Computed values

a-SiC:H with 42 at.% H (modeled as Si<sub>40</sub>C<sub>44</sub>H<sub>60</sub>), one He atom, single-cell bottleneck, center-to-nearest-atom distance 1.22 Å in the pristine glass, closest approach 2.04 Å between He and H, evaluated at the transition state; r²SCAN+rVV10 (remark: the glass is a bond-switching model); QTAIM charge of He: -0.03 e; max. glass-atom displacement: 0.99 Å; E<sub>strain</sub> (glass): 0.09 eV
densified form of amorphous SiO<sub>2</sub>, one He atom, energetically preferred site in one glass model, centered 2.64 Å from the nearest atom of the unperturbed network, closest approach He–O at 2.68 Å, guest at rest; r²SCAN+rVV10 (remark: the glass is a bond-switching model); QTAIM charge of He: -0.02 e; max. glass-atom displacement: 0.04 Å; E<sub>strain</sub> (glass): 0.00 eV
sp²-hybridized amorphous BN, one He atom, at the transition state in the bottleneck of one simulation cell, within a ring of 9 B and 9 N, centered 2.19 Å from the nearest atom of the unperturbed glass, shortest contact He···N 2.30 Å; r²SCAN+rVV10 (remark: the glass is a bond-switching model); QTAIM charge of He: -0.03 e; max. glass-atom displacement: 0.13 Å; E<sub>strain</sub> (glass): 0.06 eV
amorphous SiO<sub>2</sub> with one OH group per six Si atoms (Si<sub>36</sub>O<sub>75</sub>H<sub>6</sub> model), one He atom, energetically preferred site in one glass model, centered 2.98 Å from the nearest atom of the unperturbed network, closest approach He–O at 2.98 Å, guest at rest; r²SCAN+rVV10 (remark: the glass is a bond-switching model); QTAIM charge of He: -0.01 e; max. glass-atom displacement: 0.01 Å; E<sub>strain</sub> (glass): 0.00 eV
OSG (SiCOH) with two methyl groups per three Si atoms (modeled as Si<sub>27</sub>C<sub>18</sub>O<sub>45</sub>H<sub>54</sub>), one He atom, single-cell bottleneck, center-to-nearest-atom distance 1.77 Å in the pristine glass, closest approach 2.18 Å between He and H, evaluated at the transition state; r²SCAN+rVV10 (remark: the glass is a bond-switching model); QTAIM charge of He: -0.01 e; max. glass-atom displacement: 0.80 Å; E<sub>strain</sub> (glass): 0.05 eV
amorphous hydrogenated silicon carbonitride (a-SiCN:H) containing 21 at.% hydrogen (Si<sub>46</sub>N<sub>32</sub>C<sub>26</sub>H<sub>28</sub> model), one He atom, energetically preferred site in one glass model, centered 2.19 Å from the nearest atom of the unperturbed network, closest approach He–H at 2.20 Å, guest at rest; r²SCAN+rVV10 (remark: the glass is a bond-switching model); QTAIM charge of He: -0.02 e; max. glass-atom displacement: 0.05 Å; E<sub>strain</sub> (glass): 0.00 eV
amorphous Si2N2O, one He atom, at one cell's bottleneck, in a ring of 5 Si, 4 N and 1 O atoms, centred 2.1 Å from the nearest atom of the undisturbed glass, closest contact He to N 2.23 Å, at the transition state; r²SCAN+rVV10 (remark: a learned potential made the glass); QTAIM charge of He: -0.05 e; max. glass-atom displacement: 0.15 Å; E<sub>strain</sub> (glass): 0.10 eV